Calculated properties

r²SCAN run on TiFeAl2 in P4/mmm finished: mass density = 4.63 g/cm3, cohesive energy of the solid = 4.43 eV atom⁻¹, total density of states (TDOS) at E_F = 1.051 per eV per atom
r²SCAN+rVV10 run on Li3ScGeO5 in P1 finished: mass density = 3.27 g/cm3, energy relative to competing phases = 126 meV atom⁻¹, cohesive energy of the solid = 5.24 eV atom⁻¹
r²SCAN+U run on CrCuF4 in Cmmm, no. 65 finished: mass density = 4.41 g/cm3
r²SCAN run on CuThNSe in P4/nmm finished: mass density = 8.91 g/cm3, energy relative to competing phases = -14 meV atom⁻¹, cohesive energy of the solid = 5.74 eV atom⁻¹
r²SCAN+rVV10 run on AgI2 in P21/c finished: mass density = 5.36 g/cm3, cohesive energy of the solid = 2.16 eV atom⁻¹
rev-vdW-DF2 run on BrFPd in P3m1, no. 156 finished: mass density = 5.51 g/cm3, energy relative to competing phases = -14 meV atom⁻¹
r²SCAN+rVV10 run on NbO6RbW in Imma, no. 74 finished: mass density = 5.51 g/cm3, cohesive energy of the solid = 6.31 eV atom⁻¹
r²SCAN+rVV10 run on Ba2BiKO in P4/mmm, no. 123 finished: mass density = 5.79 g/cm3, energy relative to competing phases = -7 meV atom⁻¹, cohesive energy of the solid = 3.86 eV atom⁻¹
r²SCAN run on BN2Rb3 in C2/c, no. 15 finished: mass density = 3.79 g/cm3, energy relative to competing phases = 17 meV atom⁻¹, cohesive energy of the solid = 3.49 eV atom⁻¹
r²SCAN+rVV10 run on HgO4Te in P2/c, no. 13 finished: mass density = 7.83 g/cm3, energy relative to competing phases = 14 meV atom⁻¹, cohesive energy of the solid = 3.32 eV atom⁻¹
r²SCAN run on IrRuSi2 in P2_1, no. 4 finished: mass density = 10.99 g/cm3, energy relative to competing phases = 110 meV atom⁻¹, cohesive energy of the solid = 6.27 eV atom⁻¹, total density of states (TDOS) at E_F = 0.46 per eV per atom
r²SCAN run on AlF4Tl in I4/mcm, no. 140 finished: mass density = 6.19 g/cm3, energy relative to competing phases = -22 meV atom⁻¹, cohesive energy of the solid = 4.79 eV atom⁻¹; vs experimental value: AlF4Tl (tetragonal, P4/mmm): density = 6.09 g/cm³
r²SCAN run on CMgZr2 in P6_3/mmc, no. 194 finished: mass density = 4.75 g/cm3, cohesive energy of the solid = 5.71 eV atom⁻¹, total density of states (TDOS) at E_F = 0.718 per eV per atom
r²SCAN run on Cl2Cs2F3Pd in I4/mmm, no. 139 finished: mass density = 3.77 g/cm3, cohesive energy of the solid = 3.35 eV atom⁻¹
r²SCAN run on Al4RhSi2Sr in P4/mmm, no. 123 finished: mass density = 4.01 g/cm3, energy relative to competing phases = -26 meV atom⁻¹, cohesive energy of the solid = 4.45 eV atom⁻¹, total density of states (TDOS) at E_F = 0.20 per eV per atom
r²SCAN+rVV10 run on BiS2SbTe in R-3m, no. 166 finished: mass density = 6.19 g/cm3, energy relative to competing phases = 29 meV atom⁻¹, cohesive energy of the solid = 3.10 eV atom⁻¹
r²SCAN run on Al2MgRu in P4/mmm, no. 123 finished: mass density = 4.85 g/cm3, energy relative to competing phases = 152 meV atom⁻¹, cohesive energy of the solid = 4.22 eV atom⁻¹, total density of states (TDOS) at E_F = 0.33 per eV per atom
rev-vdW-DF2 run on PbSc2Br6Cl2 in P2 finished: mass density = 4.08 g/cm3, energy relative to competing phases = 55 meV atom⁻¹
r²SCAN+rVV10 run on FeNaSe2 in I-42d, no. 122 finished: mass density = 3.81 g/cm3, energy relative to competing phases = 32 meV atom⁻¹, cohesive energy of the solid = 3.60 eV atom⁻¹
r²SCAN+rVV10 run on BiF6H in P-1, no. 2 finished: mass density = 5.31 g/cm3, energy relative to competing phases = 18 meV atom⁻¹, cohesive energy of the solid = 3.16 eV atom⁻¹
r²SCAN run on CaAu2 in Imma finished: mass density = 10.73 g/cm3, energy relative to competing phases = -26 meV atom⁻¹, cohesive energy of the solid = 3.74 eV atom⁻¹, total density of states (TDOS) at E_F = 0.30 per eV per atom
PBEsol run on CoInSc2 in P4/mmm, no. 123 finished: mass density = 6.01 g/cm3, total density of states (TDOS) at E_F = 0.46 per eV per atom
r²SCAN run on PbPt5Sn in P4/mmm, no. 123 finished: mass density = 17.12 g/cm3, energy relative to competing phases = 88 meV atom⁻¹, cohesive energy of the solid = 5.15 eV atom⁻¹, total density of states (TDOS) at E_F = 0.16 per eV per atom
r²SCAN+rVV10 run on Ir3Te4 in C2/m finished: mass density = 11.65 g/cm3, energy relative to competing phases = 169 meV atom⁻¹, cohesive energy of the solid = 4.81 eV atom⁻¹, total density of states (TDOS) at E_F = 0.45 per eV per atom
r²SCAN+rVV10 run on TlInBr2 in Fm-3m finished: mass density = 6.52 g/cm3, energy relative to competing phases = 25 meV atom⁻¹, cohesive energy of the solid = 2.81 eV atom⁻¹
PBE run on AlGaLi4Mg2 in P-4m2, no. 115 finished: mass density = 2.02 g/cm3, energy relative to competing phases = 11 meV atom⁻¹, cohesive energy of the solid = 2.12 eV atom⁻¹, total density of states (TDOS) at E_F = 0.29 per eV per atom
r²SCAN+rVV10 run on As12P2Sr3 in P2_1/c, no. 14 finished: mass density = 4.66 g/cm3, cohesive energy of the solid = 3.42 eV atom⁻¹
r²SCAN run on Co2CrO6 in C2/m, no. 12 finished: mass density = 5.29 g/cm3, cohesive energy of the solid = 4.79 eV atom⁻¹, total density of states (TDOS) at E_F = 0.20 per eV per atom
r²SCAN run on Ca3Pb in Pm-3m, no. 221 finished: mass density = 4.24 g/cm3, energy relative to competing phases = 53 meV atom⁻¹, cohesive energy of the solid = 2.75 eV atom⁻¹, total density of states (TDOS) at E_F = 0.07 per eV per atom
r²SCAN run on H6LuReSr in F-43m, no. 216 finished: mass density = 7.86 g/cm3, energy relative to competing phases = -3 meV atom⁻¹, cohesive energy of the solid = 3.63 eV atom⁻¹
r²SCAN+rVV10 run on BaCaCl8 in P-1, no. 2 finished: mass density = 2.68 g/cm3, cohesive energy of the solid = 3.27 eV atom⁻¹
r²SCAN+rVV10 run on O2Rb3S2V in Fmm2, no. 42 finished: mass density = 3.21 g/cm3, energy relative to competing phases = 35 meV atom⁻¹, cohesive energy of the solid = 4.30 eV atom⁻¹